First-principles data

* Mg4Pt2PdAu (R-3m), Au_Pt^{0}, 32-atom cell, from the pure elements: SevenNet-0 (machine-learned potential) formation energy 0.43 eV
* WSTe, Bi_Te in a sheet, 1 in 12: DFT-PBEsol net spin moment of the cell 0.990 μB, largest spin moment on one atom 0.142 μB